{"compound": "L1₁-ordered PtCu", "method": "PBEsol", "remark": "not checked against measurements", "ħ²ω_p² (Drude, E ∥ a) [eV²]": 61.6, "cc component of the squared intraband plasma frequency, (ħω_p,cc)² [eV²]": 25.3}
{"compound": "L10 PtCd", "method": "RPBE", "remark": "not checked against measurements", "ħ²ω_p² (Drude, E ∥ a) [eV²]": 39.7, "cc component of the squared intraband plasma frequency, (ħω_p,cc)² [eV²]": 59.6}
{"compound": "D022 titanium trialuminide", "system": "D022 structure", "method": "RPBE", "remark": "not checked against measurements", "ħ²ω_p² (Drude, E ∥ a) [eV²]": 18.4, "cc component of the squared intraband plasma frequency, (ħω_p,cc)² [eV²]": 15.3}
{"compound": "NaCl-type zirconium monophosphide", "method": "PBEsol", "remark": "not checked against measurements", "squared free-carrier (Drude) plasma energy [eV²]": 43.4}
{"compound": "Li2AgAl", "space_group": "F-43m", "method": "r2SCAN + SOC", "remark": "not checked against measurements", "squared free-carrier (Drude) plasma energy [eV²]": 60.5}
{"compound": "Pd5AgP", "space_group": "P4/mmm", "method": "RPBE", "remark": "not checked against measurements", "ħ²ω_p² (Drude, E ∥ a) [eV²]": 22.6, "cc component of the squared intraband plasma frequency, (ħω_p,cc)² [eV²]": 19.1}
{"compound": "4H hexagonal metallic silver", "method": "PBEsol", "remark": "not checked against measurements", "ħ²ω_p² (Drude, E ∥ a) [eV²]": 80.1, "cc component of the squared intraband plasma frequency, (ħω_p,cc)² [eV²]": 81.5}
{"compound": "L21 LuCu2In", "method": "r²SCAN", "remark": "not checked against measurements", "squared free-carrier (Drude) plasma energy [eV²]": 28.3}
{"compound": "ordered Mg0.5Cd0.5Ag", "space_group": "Fm-3m", "method": "RPBE", "remark": "not checked against measurements", "squared free-carrier (Drude) plasma energy [eV²]": 69.5}
{"compound": "NaCl-type tin monophosphide", "method": "r2SCAN + SOC", "remark": "not checked against measurements", "squared free-carrier (Drude) plasma energy [eV²]": 77.5}
{"compound": "CaCu4In", "space_group": "F-43m", "method": "RPBE", "remark": "not checked against measurements", "squared free-carrier (Drude) plasma energy [eV²]": 26.0}
{"compound": "MoPt2", "space_group": "Immm", "method": "PBEsol", "remark": "not checked against measurements; the lattice has imaginary phonons at 295 K in one or more functionals", "ħ²ω_p² (Drude, E ∥ a) [eV²]": 63.8, "bb component of the squared intraband plasma frequency, (ħω_p,bb)² [eV²]": 26.7, "cc component of the squared intraband plasma frequency, (ħω_p,cc)² [eV²]": 19.6}
{"compound": "Pb", "space_group": "Fm-3m", "method": "r²SCAN", "remark": "not checked against measurements; the lattice has imaginary phonons at 295 K in one or more functionals", "squared free-carrier (Drude) plasma energy [eV²]": 89.2}
{"compound": "RuSb", "space_group": "Pnma", "method": "RPBE", "remark": "not checked against measurements", "ħ²ω_p² (Drude, E ∥ a) [eV²]": 8.02, "bb component of the squared intraband plasma frequency, (ħω_p,bb)² [eV²]": 18.3, "cc component of the squared intraband plasma frequency, (ħω_p,cc)² [eV²]": 10.9}
{"compound": "D019 MoIr3", "method": "RPBE", "remark": "not checked against measurements", "ħ²ω_p² (Drude, E ∥ a) [eV²]": 27.5, "cc component of the squared intraband plasma frequency, (ħω_p,cc)² [eV²]": 29.0}
{"compound": "hexagonal PtPb", "method": "PBEsol", "remark": "not checked against measurements", "ħ²ω_p² (Drude, E ∥ a) [eV²]": 54.2, "cc component of the squared intraband plasma frequency, (ħω_p,cc)² [eV²]": 28.1}
{"compound": "L12 TiIr3", "method": "r2SCAN + SOC", "remark": "not checked against measurements", "squared free-carrier (Drude) plasma energy [eV²]": 30.2}
{"compound": "Al5Mo", "space_group": "R-3c", "method": "RPBE", "remark": "not checked against measurements", "ħ²ω_p² (Drude, E ∥ a) [eV²]": 13.7, "cc component of the squared intraband plasma frequency, (ħω_p,cc)² [eV²]": 15.8}
{"compound": "Ti2InC", "space_group": "P6_3/mmc", "method": "r²SCAN", "remark": "not checked against measurements", "ħ²ω_p² (Drude, E ∥ a) [eV²]": 18.0, "cc component of the squared intraband plasma frequency, (ħω_p,cc)² [eV²]": 3.30}
{"compound": "LaOs2Si2", "space_group": "I4/mmm", "method": "RPBE", "remark": "not checked against measurements", "ħ²ω_p² (Drude, E ∥ a) [eV²]": 11.7, "cc component of the squared intraband plasma frequency, (ħω_p,cc)² [eV²]": 27.5}
{"compound": "α-ThSi2-type LaSi2", "space_group": "I41/amd", "method": "PBEsol", "remark": "not checked against measurements", "ħ²ω_p² (Drude, E ∥ a) [eV²]": 28.0, "cc component of the squared intraband plasma frequency, (ħω_p,cc)² [eV²]": 29.2}
{"compound": "Heusler AgAuZn2", "method": "PBEsol", "remark": "not checked against measurements", "squared free-carrier (Drude) plasma energy [eV²]": 84.3}
{"compound": "TiRe", "space_group": "Pm-3m", "method": "r²SCAN", "remark": "not checked against measurements", "squared free-carrier (Drude) plasma energy [eV²]": 60.4}
{"compound": "PtAg3", "space_group": "Pm-3m", "method": "r²SCAN", "remark": "not checked against measurements", "squared free-carrier (Drude) plasma energy [eV²]": 51.1}
{"compound": "SrAu5", "space_group": "P6/mmm", "method": "PBEsol", "remark": "not checked against measurements", "ħ²ω_p² (Drude, E ∥ a) [eV²]": 21.6, "cc component of the squared intraband plasma frequency, (ħω_p,cc)² [eV²]": 57.7}
{"compound": "LuOs2Si2", "space_group": "I4/mmm", "method": "PBEsol", "remark": "not checked against measurements", "ħ²ω_p² (Drude, E ∥ a) [eV²]": 21.5, "cc component of the squared intraband plasma frequency, (ħω_p,cc)² [eV²]": 30.2}
{"compound": "NbRh3", "space_group": "P6_3/mmc", "method": "r2SCAN + SOC", "remark": "not checked against measurements", "ħ²ω_p² (Drude, E ∥ a) [eV²]": 27.2, "cc component of the squared intraband plasma frequency, (ħω_p,cc)² [eV²]": 30.1}
{"compound": "fluorite-type platinum dialuminide", "space_group": "Fm-3m", "method": "r2SCAN + SOC", "remark": "not checked against measurements", "squared free-carrier (Drude) plasma energy [eV²]": 59.4}
{"compound": "α-LiBi", "method": "r2SCAN + SOC", "remark": "not checked against measurements", "ħ²ω_p² (Drude, E ∥ a) [eV²]": 62.2, "cc component of the squared intraband plasma frequency, (ħω_p,cc)² [eV²]": 19.8}
{"compound": "YIr2Si2", "space_group": "I4/mmm", "method": "r2SCAN + SOC", "remark": "not checked against measurements", "ħ²ω_p² (Drude, E ∥ a) [eV²]": 14.1, "cc component of the squared intraband plasma frequency, (ħω_p,cc)² [eV²]": 28.8}
{"compound": "Heusler LiAg2In", "space_group": "Fm-3m", "method": "RPBE", "remark": "not checked against measurements", "squared free-carrier (Drude) plasma energy [eV²]": 59.8}
{"compound": "Ni3Sn", "space_group": "Pmmn", "system": "with the a axis shorter than b", "method": "r²SCAN", "remark": "not checked against measurements", "ħ²ω_p² (Drude, E ∥ a) [eV²]": 23.8, "bb component of the squared intraband plasma frequency, (ħω_p,bb)² [eV²]": 16.8, "cc component of the squared intraband plasma frequency, (ħω_p,cc)² [eV²]": 21.5}